Computed values

r²SCAN-D4//ωB97X-D3(BJ) gives the gas-phase dissociative electron attachment e⁻ + MoF3Cl2 → MoF2Cl2 + F⁻ (remark: not checked against measurements) a thermochemical threshold energy at 0 K of 0.70 eV.
r²SCAN-D4//ωB97X-D3(BJ) predicts that the gas-phase dissociative electron attachment e⁻ + Si(CH2tBu)(OMe)3 → Si(CH2tBu)(OMe)2 + OCH3⁻ (remark: not checked against measurements) has a thermochemical threshold energy at 0 K of 3.51 eV.
CCSD(T)//ωB97X-D3(BJ) predicts that the gas-phase dissociative ionization e⁻ + SnMeCl3 → SnMeCl2 + Cl⁺ + 2 e⁻ (remark: not checked against measurements) has a thermochemical threshold energy at 0 K of 16.71 eV.
r²SCAN-D4//ωB97X-D3(BJ) gives the gas-phase dissociative ionization e⁻ + InMe2(NSi2H6) → InMe2⁺ + NSi2H6 + 2 e⁻ (remark: not checked against measurements) a thermochemical threshold energy at 0 K of 9.32 eV.
ωB97M-V//ωB97X-D3(BJ) gives the process MoClBr$_{4}$(g) + e⁻ → MoClBr$_{3}$(g) + Br⁺(g) + 2e⁻ (remark: not checked against measurements) a thermochemical threshold energy at 0 K of 12.68 eV.
ωB97M-V//ωB97X-D3(BJ) gives the reaction TiOF(g) + e⁻ → TiF⁺(g) + O(g) + 2e⁻ (remark: not checked against measurements; unsure, as CCSD(T) disagrees) a thermochemical threshold energy at 0 K of 13.53 eV.
CCSD(T)//ωB97X-D3(BJ) predicts that the reaction Si(O)H(OH)(g) + e⁻ → SiH(OH)⁺(g) + O(g) + 2e⁻ (remark: not checked against measurements) has a thermochemical threshold energy at 0 K of 15.04 eV.
PBE0-D3(BJ)//ωB97X-D3(BJ) predicts that the gas-phase dissociative electron attachment e⁻ + AlClI → AlI + Cl⁻ (remark: not checked against measurements) has a thermochemical threshold energy at 0 K of -0.33 eV.
CCSD(T)//ωB97X-D3(BJ) gives the gas-phase dissociative electron attachment e⁻ + IrCl(OH) → IrCl + OH⁻ (remark: not checked against measurements) a thermochemical threshold energy at 0 K of 2.09 eV.
B2GP-PLYP-D3(BJ)//ωB97X-D3(BJ) predicts that the electron-induced dipolar dissociation of gaseous LaI$_{2}$(OH) into I⁻ and LaI(OH)⁺ (remark: not checked against measurements) has a thermochemical threshold energy at 0 K of 6.51 eV.
PBE0-D3(BJ)//ωB97X-D3(BJ) predicts that the MnI⁻ + CO⁺ ion-pair channel of gas-phase MnI(CO) under electron impact (remark: not checked against measurements) has a thermochemical threshold energy at 0 K of 13.36 eV.
r²SCAN-D4//ωB97X-D3(BJ) predicts that the gas-phase dissociative ionization e⁻ + c-C4H2F6 → C4H2F5 (SMILES F[C]1CC(F)(F)C1(F)F) + F⁺ + 2 e⁻ (parent molecule: 1,1,2,2,3,3-hexafluorocyclobutane) has a thermochemical threshold energy at 0 K of 22.41 eV.
CCSD(T)//ωB97X-D3(BJ) predicts that the gas-phase dissociative electron attachment e⁻ + AsMe2(NHMe) → AsMe(NHMe) + CH3⁻ (remark: not checked against measurements) has a thermochemical threshold energy at 0 K of 2.57 eV.
PBE0-D3(BJ)//ωB97X-D3(BJ) predicts that the gas-phase dissociative electron attachment e⁻ + MoEtCl4 → MoCl4⁻ + C2H5 (remark: not checked against measurements) has a thermochemical threshold energy at 0 K of -1.79 eV.
B2GP-PLYP-D3(BJ)//ωB97X-D3(BJ) predicts that the gas-phase dissociative electron attachment e⁻ + Ir(O2CH)3 → Ir(O2CH)2⁻ + O2CH (remark: not checked against measurements; a ground state's spin is unsure) has a thermochemical threshold energy at 0 K of 1.91 eV.
CCSD(T)//ωB97X-D3(BJ) predicts that the reaction SiH(NH$_{2}$)(g) + e⁻ → SiH⁺(g) + NH$_{2}$(g) + 2e⁻ (remark: not checked against measurements) has a thermochemical threshold energy at 0 K of 12.41 eV.
ωB97M-V//ωB97X-D3(BJ) gives gas-phase negative ion formation via e⁻ + CF$_{4}$ → CF$_{3}$ + F⁻ (remark: not checked against measurements) a thermochemical threshold energy at 0 K of 2.26 eV.
B2GP-PLYP-D3(BJ)//ωB97X-D3(BJ) gives the reaction NiHCl(g) + e⁻ → NiCl⁺(g) + H(g) + 2e⁻ (remark: not checked against measurements) a thermochemical threshold energy at 0 K of 11.59 eV.
CCSD(T)//ωB97X-D3(BJ) gives gas-phase SiH$_{3}$⁺ formation via e⁻ + (CH$_{2}$SiH$_{3}$)$_{2}$ → SiH$_{3}$CH$_{2}$CH$_{2}$ + SiH$_{3}$⁺ + 2e⁻ (parent molecule: 1,4-disilabutane) (remark: not checked against measurements) a thermochemical threshold energy at 0 K of 11.60 eV.
PBE0-D3(BJ)//ωB97X-D3(BJ) predicts that the gas-phase ion-pair formation e⁻ + StBu → (CH3)2CS⁺ + CH3⁻ + e⁻ (parent molecule: tert-butanethiyl radical) (remark: not checked against measurements) has a thermochemical threshold energy at 0 K of 9.84 eV.
B2GP-PLYP-D3(BJ)//ωB97X-D3(BJ) predicts that the appearance of Br⁺ from gas-phase HBr under electron impact (co-products: H + 2 e⁻) (remark: not checked against measurements) has a thermochemical threshold energy at 0 K of 15.23 eV.
CCSD(T)//ωB97X-D3(BJ) predicts that the electron-induced dipolar dissociation of gaseous IrOCl into O⁻ and IrCl⁺ (remark: not checked against measurements; some of this molecule's thresholds have a large triples correction; spin-contaminated) has a thermochemical threshold energy at 0 K of 13.13 eV.
B2GP-PLYP-D3(BJ)//ωB97X-D3(BJ) predicts that the gas-phase ion-pair formation e⁻ + AsCl → As⁺ + Cl⁻ + e⁻ (remark: not checked against measurements; an atom's spin-orbit lowering may be too small) has a thermochemical threshold energy at 0 K of 9.25 eV.
B2GP-PLYP-D3(BJ)//ωB97X-D3(BJ) gives the reaction SiFClBr$_{2}$(g) + e⁻ → SiFClBr⁺(g) + Br(g) + 2e⁻ (remark: not checked against measurements) a thermochemical threshold energy at 0 K of 11.93 eV.